Computed values

- AgCu2Al (space group P4/mmm): LDA (remark: doubtful: it relaxed to a cell whose proportions differ from the given one's by over 8%) K_0 157 GPa
- Li2Al2SSe3 (space group C2): PET-OMAD-S (machine-learned potential) K_0 40 GPa
- Ag2CdGeS2Te2 (space group Fmm2): LDA K_0 58 GPa
- In4Ni4BiSb3 (space group P-43m): PBEsol K_0 92 GPa
- Ag2CuAsSe4 (space group I-4): PET-MAD-S 1.6 (machine-learned potential) K_0 54 GPa
- Co4NiAu (space group P4/mmm): PBEsol K_0 216 GPa
- In3Ga2As4P (space group R3m): PBEsol K_0 62 GPa
- Ta2NbC2N (space group Cm): PBEsol K_0 317 GPa
- Na4BaSr3As4 (space group P-43m): PBEsol K_0 30 GPa
- Sr2ZrSnO6 (space group Pm): PBEsol K_0 70 GPa
- Sr3Lu4O9 (space group R32): PBEsol K_0 125 GPa
- In2GeS (space group R-3m): HSE06 K_0 61 GPa
- YAgTe2 (space group Pmm2): PBEsol K_0 43 GPa
- Y3GaO6 (space group R3): PET-OMAD-S (machine-learned potential) K_0 146 GPa
- Zr3RhIn3Ge2 (space group P-62m): PET-MAD-S 1.6 (machine-learned potential) (remark: doubtful: the cell is unstable against strain in DFT) K_0 112 GPa
- CrGe2 (space group P6222): PBEsol K_0 162 GPa
- BaSr2Au3O6 (space group C2/m): SevenNet-0 (machine-learned potential) K_0 54 GPa
- Tl3IBr2 (space group Immm): SevenNet-l3i5 (machine-learned potential) K_0 19 GPa
- ordered Zr0.5Ti0.5Sb (space group R-3m): PBEsol K_0 99 GPa
- ScMgAl (space group Imma): SevenNet-0 (machine-learned potential) K_0 77 GPa
- ZnCd2SeTe2 (space group P3m1): LDA K_0 50 GPa
- In5GaP6 (space group P31m): PET-MAD-S 1.6 (machine-learned potential) K_0 67 GPa
- Ti3Rh (space group Fm-3m): MACE-MPA-0 (machine-learned potential) (remark: not the ground state) K_0 153 GPa
- YPdCdGe2 (space group I-4m2): HSE06 K_0 98 GPa
- Ta2NbTi3C3 (space group P3m1): PET-OMat-S (machine-learned potential) K_0 176 GPa
- Ag2InAlSe4 (space group I-4): PBEsol K_0 58 GPa
- LiScSTe (space group Cc): SevenNet-l3i5 (machine-learned potential) K_0 30 GPa
- SrMgAu2Si2 (space group P-3m1): HSEsol K_0 84 GPa
- Mg2Cd3STe4 (space group R3m): PET-OMAD-S (machine-learned potential) K_0 41 GPa
- CsInSe2 (space group I-4m2): PBEsol K_0 30 GPa
- Al4AsSb3 (space group P3m1): PBEsol K_0 57 GPa
- HfSc5Ru4Ga2 (space group I4/mmm): PET-OMat-S (machine-learned potential) K_0 118 GPa